Calculated properties

PBEsol gives ML GeS (structure type: SnS) (at -2% strain along the zigzag axis with the other axis held, in a form that is relaxed from a start with the two planes slid opposite ways, and the metals close together between the chalcogens, on the polar form's lattice) (remark: not checked against measurements) an E − E_polar of 52.29 meV per 4-atom cell.